Within DFT (PBEsol), TlAlPo$_2$ (I4/mcm, tetragonal) is found to have an elastic constant C44 of 19.76 GPa, a median energy of the optical transitions of 2.727 eV, a Poisson's ratio (Hill average) of 0.269, a longitudinal speed of sound in a polycrystal of 2.393 km/s, a transverse speed of sound in a polycrystal of 1.346 km/s and an elastic Debye temperature of 141.1 K.
Within EAM (force field), TaMo$_8$ (I4/mmm, tetragonal) is found to have an elastic constant C44 of 110.6 GPa, a Poisson's ratio (Hill average) of 0.302, a longitudinal speed of sound in a polycrystal of 6.091 km/s, a transverse speed of sound in a polycrystal of 3.243 km/s and an elastic Debye temperature of 429.6 K.
Nb4CrMoB4 (P4/m) (on the lattice of Nb4CrCuB4) was studied in MACE-MPA-0 (machine-learned potential), where its elastic constant C44 equals 211.0 GPa, its Poisson's ratio (Hill average) equals 0.287, its longitudinal speed of sound in a polycrystal equals 8.648 km/s, its transverse speed of sound in a polycrystal equals 4.726 km/s and its elastic Debye temperature equals 695.4 K.
Within PET-OMat-S (machine-learned potential), NiAs-type MgSe (P6$_3$/mmc, hexagonal) is found to have an elastic constant C44 of 24.63 GPa, a Poisson's ratio (Hill average) of 0.281, a longitudinal speed of sound in a polycrystal of 4.991 km/s, a transverse speed of sound in a polycrystal of 2.755 km/s and an elastic Debye temperature of 331.4 K.
Within SevenNet-l3i5 (machine-learned potential), FeNi$_3$Pt$_4$ (I4/mmm, tetragonal) is found to have an elastic constant C44 of 117.3 GPa, a Poisson's ratio (Hill average) of 0.344, a longitudinal speed of sound in a polycrystal of 4.851 km/s, a transverse speed of sound in a polycrystal of 2.364 km/s and an elastic Debye temperature of 331.3 K.
FrKNaP (P-3m1) was studied in DFT (PBEsol), where its elastic constant C44 equals 3.34 GPa.
Within SevenNet-l3i5 (machine-learned potential), LaBiCu$_2$O$_4$ (P$\bar{3}$m1, trigonal) (on the lattice of LaYCu2O4) is found to have an elastic constant C44 of 1.83 GPa and a Poisson's ratio (Hill average) of 0.448.
AgHg$_2$GaS$_4$ (I$\bar{4}$2m, tetragonal) was studied in DFT (PBEsol), where its elastic constant C44 equals 24.68 GPa, its Poisson's ratio (Hill average) equals 0.376, its longitudinal speed of sound in a polycrystal equals 3.783 km/s, its transverse speed of sound in a polycrystal equals 1.688 km/s and its elastic Debye temperature equals 198.4 K.
Within SevenNet-0 (machine-learned potential), KScBi$_2$O$_6$ (R3, rhombohedral) is found to have an elastic constant C44 of 37.56 GPa, a Poisson's ratio (Hill average) of 0.315, a longitudinal speed of sound in a polycrystal of 4.602 km/s, a transverse speed of sound in a polycrystal of 2.392 km/s and an elastic Debye temperature of 319.8 K.
Mg$_4$Zn$_2$S$_3$Te$_3$ (P3m1, trigonal) (on the lattice of Cd4Zn2S3Te3) was studied in PET-OMat-S+D3(BJ) (machine-learned potential), where its elastic constant C44 equals 12.78 GPa, its Poisson's ratio (Hill average) equals 0.302, its longitudinal speed of sound in a polycrystal equals 4.142 km/s, its transverse speed of sound in a polycrystal equals 2.207 km/s and its elastic Debye temperature equals 242.9 K.
CrPtGa (P3m1, trigonal) was studied in hybrid DFT (HSE06) (remark: doubtful: the cell is unstable against strain in DFT), where its elastic constant C44 equals 34.76 GPa, its Poisson's ratio (Hill average) equals 0.365, its longitudinal speed of sound in a polycrystal equals 4.134 km/s, its transverse speed of sound in a polycrystal equals 1.905 km/s and its elastic Debye temperature equals 258.2 K.
Within MACE-MPA-0 (machine-learned potential), Zr$_3$Ta$_3$In$_2$ (I4mm, tetragonal) is found to have an elastic constant C44 of 69.66 GPa, a Poisson's ratio (Hill average) of 0.328, a longitudinal speed of sound in a polycrystal of 3.966 km/s, a transverse speed of sound in a polycrystal of 2.005 km/s and an elastic Debye temperature of 243.6 K.
Ca$_2$MoO$_4$ (I4/mmm, tetragonal) was studied in PET-MAD-S 1.6 (machine-learned potential), where its elastic constant C44 equals 57.03 GPa, its Poisson's ratio (Hill average) equals 0.325, its longitudinal speed of sound in a polycrystal equals 7.286 km/s, its transverse speed of sound in a polycrystal equals 3.708 km/s and its elastic Debye temperature equals 527.0 K.
NbAuGa (P$\bar{6}$m2, hexagonal) (on the lattice of ZrAuGa) was studied in PET-MAD-S 1.6 (machine-learned potential), where its elastic constant C44 equals 66.09 GPa, its Poisson's ratio (Hill average) equals 0.309, its longitudinal speed of sound in a polycrystal equals 3.964 km/s, its transverse speed of sound in a polycrystal equals 2.083 km/s and its elastic Debye temperature equals 261.8 K.
ordered Cr$_2$Al$_{0.5}$Ga$_{0.5}$ (P4/nmm, tetragonal) was studied in PET-OMat-S (machine-learned potential), where its elastic constant C44 equals 93.04 GPa, its Poisson's ratio (Hill average) equals 0.166, its longitudinal speed of sound in a polycrystal equals 5.841 km/s, its transverse speed of sound in a polycrystal equals 3.697 km/s and its elastic Debye temperature equals 519.4 K.
Within DFT-LDA, LiCdBN$_2$ (I$\bar{4}$m2, tetragonal) (on the lattice of LiMgBN2) is found to have an elastic constant C44 of -29.18 GPa.